Simulation summary

tetragonal Cu2CdO4 (space group I4_1/a), temperature: 300; Boltzmann equation in PET-MAD, on a structure that the potential relaxed and DFT didn't; share of the lattice thermal conductivity that is tunnelling between modes at 300 K by the Boltzmann equation in a learned potential: 4.41 %; share of the heat-carrying phonons' scattering that is by four-phonon collisions at 300 K by the Boltzmann equation in a learned potential: 5.0 %; free path beyond which half of the heat is carried at 300 K by the Boltzmann equation in a learned potential: 43.3 nm; lattice thermal conductivity along a at 300 K by the Boltzmann equation in a learned potential: 8.08 W/(m K); lattice thermal conductivity along b at 300 K by the Boltzmann equation in a learned potential: 8.08 W/(m K); lattice thermal conductivity along c at 300 K by the Boltzmann equation in a learned potential: 8.50 W/(m K)
tetragonal ordered In0.2Ga0.8As (space group I-4), temperature: 300; Boltzmann equation in PET-MAD, on a structure that the potential relaxed and DFT didn't; share of the lattice thermal conductivity that is tunnelling between modes at 300 K by the Boltzmann equation in a learned potential: 0.84 %; share of the heat-carrying phonons' scattering that is by four-phonon collisions at 300 K by the Boltzmann equation in a learned potential: 9.8 %; free path beyond which half of the heat is carried at 300 K by the Boltzmann equation in a learned potential: 262.8 nm; lattice thermal conductivity along a at 300 K by the Boltzmann equation in a learned potential: 19.35 W/(m K); lattice thermal conductivity along b at 300 K by the Boltzmann equation in a learned potential: 19.35 W/(m K); lattice thermal conductivity along c at 300 K by the Boltzmann equation in a learned potential: 19.06 W/(m K)
orthorhombic PbFe2O4 (space group Ama2), temperature: 300; Boltzmann equation in PET-OMat, on a structure that the potential relaxed and DFT didn't; share of the lattice thermal conductivity that is tunnelling between modes at 300 K by the Boltzmann equation in a learned potential: 29.35 %; share of the heat-carrying phonons' scattering that is by four-phonon collisions at 300 K by the Boltzmann equation in a learned potential: 23.3 %; free path beyond which half of the heat is carried at 300 K by the Boltzmann equation in a learned potential: 2.6 nm; lattice thermal conductivity along a at 300 K by the Boltzmann equation in a learned potential: 1.43 W/(m K); lattice thermal conductivity along b at 300 K by the Boltzmann equation in a learned potential: 1.09 W/(m K); lattice thermal conductivity along c at 300 K by the Boltzmann equation in a learned potential: 0.94 W/(m K)
orthorhombic SiPS (space group Pnma), temperature: 300; Boltzmann equation in PET-MAD, on a structure that the potential relaxed and DFT didn't; share of the lattice thermal conductivity that is tunnelling between modes at 300 K by the Boltzmann equation in a learned potential: 0.72 %; share of the heat-carrying phonons' scattering that is by four-phonon collisions at 300 K by the Boltzmann equation in a learned potential: 7.0 %; free path beyond which half of the heat is carried at 300 K by the Boltzmann equation in a learned potential: 63.9 nm; lattice thermal conductivity along a at 300 K by the Boltzmann equation in a learned potential: 4.84 W/(m K); lattice thermal conductivity along b at 300 K by the Boltzmann equation in a learned potential: 37.99 W/(m K); lattice thermal conductivity along c at 300 K by the Boltzmann equation in a learned potential: 9.00 W/(m K)
tetragonal Li2CuInP2 (space group P-4m2), temperature: 300; Boltzmann equation in PET-MAD, on a structure that the potential relaxed and DFT didn't; share of the lattice thermal conductivity that is tunnelling between modes at 300 K by the Boltzmann equation in a learned potential: 4.57 %; share of the heat-carrying phonons' scattering that is by four-phonon collisions at 300 K by the Boltzmann equation in a learned potential: 16.9 %; free path beyond which half of the heat is carried at 300 K by the Boltzmann equation in a learned potential: 53.1 nm; lattice thermal conductivity along a at 300 K by the Boltzmann equation in a learned potential: 3.64 W/(m K); lattice thermal conductivity along b at 300 K by the Boltzmann equation in a learned potential: 3.64 W/(m K); lattice thermal conductivity along c at 300 K by the Boltzmann equation in a learned potential: 2.62 W/(m K)
rhombohedral GdInO3 (gadolinium indate) (space group R-3), temperature: 300; Boltzmann equation in PET-OMat, on a structure that the potential relaxed and DFT didn't; share of the lattice thermal conductivity that is tunnelling between modes at 300 K by the Boltzmann equation in a learned potential: 5.07 %; share of the heat-carrying phonons' scattering that is by four-phonon collisions at 300 K by the Boltzmann equation in a learned potential: 3.7 %; free path beyond which half of the heat is carried at 300 K by the Boltzmann equation in a learned potential: 67.6 nm; lattice thermal conductivity along a at 300 K by the Boltzmann equation in a learned potential: 7.14 W/(m K); lattice thermal conductivity along b at 300 K by the Boltzmann equation in a learned potential: 7.14 W/(m K); lattice thermal conductivity along c at 300 K by the Boltzmann equation in a learned potential: 6.47 W/(m K)
tetragonal Be2ZnAs2 (space group P-4m2), temperature: 300; Boltzmann equation in PET-MAD, on a structure that the potential relaxed and DFT didn't; share of the lattice thermal conductivity that is tunnelling between modes at 300 K by the Boltzmann equation in a learned potential: 2.57 %; share of the heat-carrying phonons' scattering that is by four-phonon collisions at 300 K by the Boltzmann equation in a learned potential: 16.2 %; free path beyond which half of the heat is carried at 300 K by the Boltzmann equation in a learned potential: 17.8 nm; lattice thermal conductivity along a at 300 K by the Boltzmann equation in a learned potential: 7.37 W/(m K); lattice thermal conductivity along b at 300 K by the Boltzmann equation in a learned potential: 7.37 W/(m K); lattice thermal conductivity along c at 300 K by the Boltzmann equation in a learned potential: 4.76 W/(m K)
monoclinic PdSeS (space group P2_1/c), temperature: 300; Boltzmann equation in PET-MAD, on a structure that the potential relaxed and DFT didn't; share of the lattice thermal conductivity that is tunnelling between modes at 300 K by the Boltzmann equation in a learned potential: 0.91 %; share of the heat-carrying phonons' scattering that is by four-phonon collisions at 300 K by the Boltzmann equation in a learned potential: 8.3 %; free path beyond which half of the heat is carried at 300 K by the Boltzmann equation in a learned potential: 50.0 nm; lattice thermal conductivity along a at 300 K by the Boltzmann equation in a learned potential: 14.07 W/(m K); lattice thermal conductivity along b at 300 K by the Boltzmann equation in a learned potential: 18.68 W/(m K); lattice thermal conductivity along c at 300 K by the Boltzmann equation in a learned potential: 0.72 W/(m K)
BiCuO2 (space group Pbca), temperature: 300; Boltzmann equation in PET-MAD, on a structure that the potential relaxed and DFT didn't; share of the lattice thermal conductivity that is tunnelling between modes at 300 K by the Boltzmann equation in a learned potential: 11.96 %; share of the heat-carrying phonons' scattering that is by four-phonon collisions at 300 K by the Boltzmann equation in a learned potential: 9.1 %; free path beyond which half of the heat is carried at 300 K by the Boltzmann equation in a learned potential: 11.3 nm; lattice thermal conductivity along a at 300 K by the Boltzmann equation in a learned potential: 1.98 W/(m K); lattice thermal conductivity along b at 300 K by the Boltzmann equation in a learned potential: 3.96 W/(m K); lattice thermal conductivity along c at 300 K by the Boltzmann equation in a learned potential: 2.17 W/(m K)
ZnGa2GeN4 (space group Pmn21), temperature: 300; Boltzmann equation in PET-MAD, on a structure that the potential relaxed and DFT didn't; share of the lattice thermal conductivity that is tunnelling between modes at 300 K by the Boltzmann equation in a learned potential: 0.24 %; share of the heat-carrying phonons' scattering that is by four-phonon collisions at 300 K by the Boltzmann equation in a learned potential: 3.9 %; free path beyond which half of the heat is carried at 300 K by the Boltzmann equation in a learned potential: 554.8 nm; lattice thermal conductivity along a at 300 K by the Boltzmann equation in a learned potential: 91.47 W/(m K); lattice thermal conductivity along b at 300 K by the Boltzmann equation in a learned potential: 96.78 W/(m K); lattice thermal conductivity along c at 300 K by the Boltzmann equation in a learned potential: 97.76 W/(m K)
Ca2Sb2O5 (space group Pnma), temperature: 300; Boltzmann equation in PET-MAD, on a structure that the potential relaxed and DFT didn't; share of the lattice thermal conductivity that is tunnelling between modes at 300 K by the Boltzmann equation in a learned potential: 12.02 %; share of the heat-carrying phonons' scattering that is by four-phonon collisions at 300 K by the Boltzmann equation in a learned potential: 4.5 %; free path beyond which half of the heat is carried at 300 K by the Boltzmann equation in a learned potential: 22.3 nm; lattice thermal conductivity along a at 300 K by the Boltzmann equation in a learned potential: 1.43 W/(m K); lattice thermal conductivity along b at 300 K by the Boltzmann equation in a learned potential: 3.32 W/(m K); lattice thermal conductivity along c at 300 K by the Boltzmann equation in a learned potential: 4.38 W/(m K)
tetragonal Sn2GeO6 (space group P4_2/mnm), temperature: 300; Boltzmann equation in PET-MAD, on a structure that the potential relaxed and DFT didn't; share of the lattice thermal conductivity that is tunnelling between modes at 300 K by the Boltzmann equation in a learned potential: 1.38 %; share of the heat-carrying phonons' scattering that is by four-phonon collisions at 300 K by the Boltzmann equation in a learned potential: 3.3 %; free path beyond which half of the heat is carried at 300 K by the Boltzmann equation in a learned potential: 68.7 nm; lattice thermal conductivity along a at 300 K by the Boltzmann equation in a learned potential: 27.30 W/(m K); lattice thermal conductivity along b at 300 K by the Boltzmann equation in a learned potential: 27.30 W/(m K); lattice thermal conductivity along c at 300 K by the Boltzmann equation in a learned potential: 29.84 W/(m K)
rhombohedral WTe3O12 (space group R-3), temperature: 300; Boltzmann equation in PET-MAD, on a structure that the potential relaxed and DFT didn't; share of the lattice thermal conductivity that is tunnelling between modes at 300 K by the Boltzmann equation in a learned potential: 3.00 %; share of the heat-carrying phonons' scattering that is by four-phonon collisions at 300 K by the Boltzmann equation in a learned potential: 3.0 %; free path beyond which half of the heat is carried at 300 K by the Boltzmann equation in a learned potential: 68.0 nm; lattice thermal conductivity along a at 300 K by the Boltzmann equation in a learned potential: 26.60 W/(m K); lattice thermal conductivity along b at 300 K by the Boltzmann equation in a learned potential: 26.60 W/(m K); lattice thermal conductivity along c at 300 K by the Boltzmann equation in a learned potential: 35.40 W/(m K)
monoclinic TaSbO5 (space group P2_1/c), temperature: 300; Boltzmann equation in PET-MAD, on a structure that the potential relaxed and DFT didn't; share of the lattice thermal conductivity that is tunnelling between modes at 300 K by the Boltzmann equation in a learned potential: 2.00 %; share of the heat-carrying phonons' scattering that is by four-phonon collisions at 300 K by the Boltzmann equation in a learned potential: 2.0 %; free path beyond which half of the heat is carried at 300 K by the Boltzmann equation in a learned potential: 99.2 nm; lattice thermal conductivity along a at 300 K by the Boltzmann equation in a learned potential: 13.08 W/(m K); lattice thermal conductivity along b at 300 K by the Boltzmann equation in a learned potential: 15.30 W/(m K); lattice thermal conductivity along c at 300 K by the Boltzmann equation in a learned potential: 18.69 W/(m K)
Cs5SiBiAs2 (space group P21/m), temperature: 300; Boltzmann equation in PET-MAD, on a structure that the potential relaxed and DFT didn't; share of the lattice thermal conductivity that is tunnelling between modes at 300 K by the Boltzmann equation in a learned potential: 43.13 %; share of the heat-carrying phonons' scattering that is by four-phonon collisions at 300 K by the Boltzmann equation in a learned potential: 22.2 %; free path beyond which half of the heat is carried at 300 K by the Boltzmann equation in a learned potential: 3.2 nm; lattice thermal conductivity along a at 300 K by the Boltzmann equation in a learned potential: 0.16 W/(m K); lattice thermal conductivity along b at 300 K by the Boltzmann equation in a learned potential: 0.30 W/(m K); lattice thermal conductivity along c at 300 K by the Boltzmann equation in a learned potential: 0.19 W/(m K)
orthorhombic TiGe3O8 (space group Cmmm), temperature: 300; Boltzmann equation in PET-MAD, on a structure that the potential relaxed and DFT didn't; share of the lattice thermal conductivity that is tunnelling between modes at 300 K by the Boltzmann equation in a learned potential: 2.22 %; share of the heat-carrying phonons' scattering that is by four-phonon collisions at 300 K by the Boltzmann equation in a learned potential: 3.2 %; free path beyond which half of the heat is carried at 300 K by the Boltzmann equation in a learned potential: 44.9 nm; lattice thermal conductivity along a at 300 K by the Boltzmann equation in a learned potential: 21.56 W/(m K); lattice thermal conductivity along b at 300 K by the Boltzmann equation in a learned potential: 22.90 W/(m K); lattice thermal conductivity along c at 300 K by the Boltzmann equation in a learned potential: 31.60 W/(m K)
cubic gallium arsenide, temperature: 300; Boltzmann equation in PET-MAD, on a structure that the potential relaxed and DFT didn't; share of the lattice thermal conductivity that is tunnelling between modes at 300 K by the Boltzmann equation in a learned potential: 0.55 %; share of the heat-carrying phonons' scattering that is by four-phonon collisions at 300 K by the Boltzmann equation in a learned potential: 12.2 %; free path beyond which half of the heat is carried at 300 K by the Boltzmann equation in a learned potential: 142.8 nm; lattice thermal conductivity along a at 300 K by the Boltzmann equation in a learned potential: 36.43 W/(m K); lattice thermal conductivity along b at 300 K by the Boltzmann equation in a learned potential: 36.43 W/(m K); lattice thermal conductivity along c at 300 K by the Boltzmann equation in a learned potential: 36.43 W/(m K) [experimental value: thermal conductivity = 0.46 W/(cm K) (high resistivity), thermal conductivity = 0.44 W/(cm K) (zincblende, 300 K)]
tetragonal Cu2HgO2 (space group P4_12_12), temperature: 300; Boltzmann equation in PET-MAD, on a structure that the potential relaxed and DFT didn't; share of the lattice thermal conductivity that is tunnelling between modes at 300 K by the Boltzmann equation in a learned potential: 18.77 %; share of the heat-carrying phonons' scattering that is by four-phonon collisions at 300 K by the Boltzmann equation in a learned potential: 15.6 %; free path beyond which half of the heat is carried at 300 K by the Boltzmann equation in a learned potential: 7.8 nm; lattice thermal conductivity along a at 300 K by the Boltzmann equation in a learned potential: 1.40 W/(m K); lattice thermal conductivity along b at 300 K by the Boltzmann equation in a learned potential: 1.40 W/(m K); lattice thermal conductivity along c at 300 K by the Boltzmann equation in a learned potential: 2.36 W/(m K)
orthorhombic Cs2ZrO3 (cesium zirconate) (space group Cmcm), temperature: 300; Boltzmann equation in PET-MAD, on a structure that the potential relaxed and DFT didn't; share of the lattice thermal conductivity that is tunnelling between modes at 300 K by the Boltzmann equation in a learned potential: 12.20 %; share of the heat-carrying phonons' scattering that is by four-phonon collisions at 300 K by the Boltzmann equation in a learned potential: 19.2 %; free path beyond which half of the heat is carried at 300 K by the Boltzmann equation in a learned potential: 3.6 nm; lattice thermal conductivity along a at 300 K by the Boltzmann equation in a learned potential: 0.77 W/(m K); lattice thermal conductivity along b at 300 K by the Boltzmann equation in a learned potential: 0.92 W/(m K); lattice thermal conductivity along c at 300 K by the Boltzmann equation in a learned potential: 3.22 W/(m K)
rhombohedral CaAl4ON4 (space group R3m), temperature: 300; Boltzmann equation in PET-MAD, on a structure that the potential relaxed and DFT didn't; share of the lattice thermal conductivity that is tunnelling between modes at 300 K by the Boltzmann equation in a learned potential: 0.00 %; share of the heat-carrying phonons' scattering that is by four-phonon collisions at 300 K by the Boltzmann equation in a learned potential: 3.0 %; free path beyond which half of the heat is carried at 300 K by the Boltzmann equation in a learned potential: 65.0 nm; lattice thermal conductivity along a at 300 K by the Boltzmann equation in a learned potential: 73.38 W/(m K); lattice thermal conductivity along b at 300 K by the Boltzmann equation in a learned potential: 73.38 W/(m K); lattice thermal conductivity along c at 300 K by the Boltzmann equation in a learned potential: 29.71 W/(m K)
YScB2O6 (space group R-3), temperature: 300; Boltzmann equation in PET-MAD, on a structure that the potential relaxed and DFT didn't; share of the lattice thermal conductivity that is tunnelling between modes at 300 K by the Boltzmann equation in a learned potential: 5.11 %; share of the heat-carrying phonons' scattering that is by four-phonon collisions at 300 K by the Boltzmann equation in a learned potential: 6.1 %; free path beyond which half of the heat is carried at 300 K by the Boltzmann equation in a learned potential: 29.8 nm; lattice thermal conductivity along a at 300 K by the Boltzmann equation in a learned potential: 7.86 W/(m K); lattice thermal conductivity along b at 300 K by the Boltzmann equation in a learned potential: 7.86 W/(m K); lattice thermal conductivity along c at 300 K by the Boltzmann equation in a learned potential: 8.61 W/(m K)
rhombohedral HgHfB2O6 (space group R-3), temperature: 300; Boltzmann equation in PET-MAD, on a structure that the potential relaxed and DFT didn't; share of the lattice thermal conductivity that is tunnelling between modes at 300 K by the Boltzmann equation in a learned potential: 6.21 %; share of the heat-carrying phonons' scattering that is by four-phonon collisions at 300 K by the Boltzmann equation in a learned potential: 9.1 %; free path beyond which half of the heat is carried at 300 K by the Boltzmann equation in a learned potential: 13.3 nm; lattice thermal conductivity along a at 300 K by the Boltzmann equation in a learned potential: 4.24 W/(m K); lattice thermal conductivity along b at 300 K by the Boltzmann equation in a learned potential: 4.24 W/(m K); lattice thermal conductivity along c at 300 K by the Boltzmann equation in a learned potential: 3.12 W/(m K)
monoclinic TlPbCuSiO4 (space group P2_1/c), temperature: 300; Boltzmann equation in PET-MAD, on a structure that the potential relaxed and DFT didn't; share of the lattice thermal conductivity that is tunnelling between modes at 300 K by the Boltzmann equation in a learned potential: 46.49 %; share of the heat-carrying phonons' scattering that is by four-phonon collisions at 300 K by the Boltzmann equation in a learned potential: 20.7 %; free path beyond which half of the heat is carried at 300 K by the Boltzmann equation in a learned potential: 3.9 nm; lattice thermal conductivity along a at 300 K by the Boltzmann equation in a learned potential: 0.58 W/(m K); lattice thermal conductivity along b at 300 K by the Boltzmann equation in a learned potential: 0.57 W/(m K); lattice thermal conductivity along c at 300 K by the Boltzmann equation in a learned potential: 0.48 W/(m K)
tetragonal Mg4MnO5 (space group I4/mmm), temperature: 300, grain: 20; Boltzmann equation in PET-OMat, on a structure that the potential relaxed and DFT didn't; share of the lattice thermal conductivity that is tunnelling between modes at 300 K by the Boltzmann equation in a learned potential: 4.85 %; share of the heat-carrying phonons' scattering that is by four-phonon collisions at 300 K by the Boltzmann equation in a learned potential: 8.3 %; free path beyond which half of the heat is carried at 300 K by the Boltzmann equation in a learned potential: 26.8 nm; lattice thermal conductivity along a at 300 K by the Boltzmann equation in a learned potential: 17.49 W/(m K); lattice thermal conductivity along b at 300 K by the Boltzmann equation in a learned potential: 17.49 W/(m K); lattice thermal conductivity along c at 300 K by the Boltzmann equation in a learned potential: 11.92 W/(m K)
tetragonal NaCa2YO4 (space group I-4m2), temperature: 300; Boltzmann equation in PET-MAD, on a structure that the potential relaxed and DFT didn't; share of the lattice thermal conductivity that is tunnelling between modes at 300 K by the Boltzmann equation in a learned potential: 4.04 %; share of the heat-carrying phonons' scattering that is by four-phonon collisions at 300 K by the Boltzmann equation in a learned potential: 9.0 %; free path beyond which half of the heat is carried at 300 K by the Boltzmann equation in a learned potential: 83.0 nm; lattice thermal conductivity along a at 300 K by the Boltzmann equation in a learned potential: 10.53 W/(m K); lattice thermal conductivity along b at 300 K by the Boltzmann equation in a learned potential: 10.53 W/(m K); lattice thermal conductivity along c at 300 K by the Boltzmann equation in a learned potential: 8.43 W/(m K)
trigonal KLuMg6Se2S6 (space group P-3m1), temperature: 300; Boltzmann equation in PET-MAD, on a structure that the potential relaxed and DFT didn't; share of the lattice thermal conductivity that is tunnelling between modes at 300 K by the Boltzmann equation in a learned potential: 3.00 %; share of the heat-carrying phonons' scattering that is by four-phonon collisions at 300 K by the Boltzmann equation in a learned potential: 11.0 %; free path beyond which half of the heat is carried at 300 K by the Boltzmann equation in a learned potential: 31.4 nm; lattice thermal conductivity along a at 300 K by the Boltzmann equation in a learned potential: 11.57 W/(m K); lattice thermal conductivity along b at 300 K by the Boltzmann equation in a learned potential: 11.57 W/(m K); lattice thermal conductivity along c at 300 K by the Boltzmann equation in a learned potential: 2.09 W/(m K)
orthorhombic SrCaHgSbAs (space group Cmc2_1), temperature: 300; Boltzmann equation in PET-MAD, on a structure that the potential relaxed and DFT didn't; share of the lattice thermal conductivity that is tunnelling between modes at 300 K by the Boltzmann equation in a learned potential: 10.65 %; share of the heat-carrying phonons' scattering that is by four-phonon collisions at 300 K by the Boltzmann equation in a learned potential: 7.9 %; free path beyond which half of the heat is carried at 300 K by the Boltzmann equation in a learned potential: 24.7 nm; lattice thermal conductivity along a at 300 K by the Boltzmann equation in a learned potential: 1.37 W/(m K); lattice thermal conductivity along b at 300 K by the Boltzmann equation in a learned potential: 0.76 W/(m K); lattice thermal conductivity along c at 300 K by the Boltzmann equation in a learned potential: 0.88 W/(m K)
tetragonal CdSnP2 (cadmium tin phosphide) (space group P-4m2), temperature: 300; Boltzmann equation in PET-MAD, on a structure that the potential relaxed and DFT didn't; share of the lattice thermal conductivity that is tunnelling between modes at 300 K by the Boltzmann equation in a learned potential: 0.12 %; share of the heat-carrying phonons' scattering that is by four-phonon collisions at 300 K by the Boltzmann equation in a learned potential: 18.8 %; free path beyond which half of the heat is carried at 300 K by the Boltzmann equation in a learned potential: 212.4 nm; lattice thermal conductivity along a at 300 K by the Boltzmann equation in a learned potential: 21.40 W/(m K); lattice thermal conductivity along b at 300 K by the Boltzmann equation in a learned potential: 21.40 W/(m K); lattice thermal conductivity along c at 300 K by the Boltzmann equation in a learned potential: 20.14 W/(m K) [experimental value: CdSnP2 (chalcopyrite, I-42d): thermal conductivity = 14 W/(m K) (300 K)]
tetragonal BaSr4Co2N4 (space group P4/ncc), temperature: 300; Boltzmann equation in PET-OMat, on a structure that the potential relaxed and DFT didn't; share of the lattice thermal conductivity that is tunnelling between modes at 300 K by the Boltzmann equation in a learned potential: 12.43 %; share of the heat-carrying phonons' scattering that is by four-phonon collisions at 300 K by the Boltzmann equation in a learned potential: 14.3 %; free path beyond which half of the heat is carried at 300 K by the Boltzmann equation in a learned potential: 37.5 nm; lattice thermal conductivity along a at 300 K by the Boltzmann equation in a learned potential: 2.27 W/(m K); lattice thermal conductivity along b at 300 K by the Boltzmann equation in a learned potential: 2.27 W/(m K); lattice thermal conductivity along c at 300 K by the Boltzmann equation in a learned potential: 2.22 W/(m K)
rhombohedral CaMg4SnBi2 (space group R-3m), temperature: 300; Boltzmann equation in PET-MAD, on a structure that the potential relaxed and DFT didn't; share of the lattice thermal conductivity that is tunnelling between modes at 300 K by the Boltzmann equation in a learned potential: 2.47 %; share of the heat-carrying phonons' scattering that is by four-phonon collisions at 300 K by the Boltzmann equation in a learned potential: 9.5 %; free path beyond which half of the heat is carried at 300 K by the Boltzmann equation in a learned potential: 47.9 nm; lattice thermal conductivity along a at 300 K by the Boltzmann equation in a learned potential: 4.35 W/(m K); lattice thermal conductivity along b at 300 K by the Boltzmann equation in a learned potential: 4.35 W/(m K); lattice thermal conductivity along c at 300 K by the Boltzmann equation in a learned potential: 3.15 W/(m K)
orthorhombic MgTaCoPdSb2 (space group I2_12_12_1), temperature: 300; Boltzmann equation in PET-MAD, on a structure that the potential relaxed and DFT didn't; share of the lattice thermal conductivity that is tunnelling between modes at 300 K by the Boltzmann equation in a learned potential: 2.00 %; share of the heat-carrying phonons' scattering that is by four-phonon collisions at 300 K by the Boltzmann equation in a learned potential: 3.0 %; free path beyond which half of the heat is carried at 300 K by the Boltzmann equation in a learned potential: 69.6 nm; lattice thermal conductivity along a at 300 K by the Boltzmann equation in a learned potential: 5.83 W/(m K); lattice thermal conductivity along b at 300 K by the Boltzmann equation in a learned potential: 6.38 W/(m K); lattice thermal conductivity along c at 300 K by the Boltzmann equation in a learned potential: 5.38 W/(m K)
rhombohedral CaMgS2 (space group R-3m), temperature: 300; Boltzmann equation in PET-MAD, on a structure that the potential relaxed and DFT didn't; share of the lattice thermal conductivity that is tunnelling between modes at 300 K by the Boltzmann equation in a learned potential: 2.41 %; share of the heat-carrying phonons' scattering that is by four-phonon collisions at 300 K by the Boltzmann equation in a learned potential: 17.6 %; free path beyond which half of the heat is carried at 300 K by the Boltzmann equation in a learned potential: 14.8 nm; lattice thermal conductivity along a at 300 K by the Boltzmann equation in a learned potential: 9.28 W/(m K); lattice thermal conductivity along b at 300 K by the Boltzmann equation in a learned potential: 9.28 W/(m K); lattice thermal conductivity along c at 300 K by the Boltzmann equation in a learned potential: 11.19 W/(m K)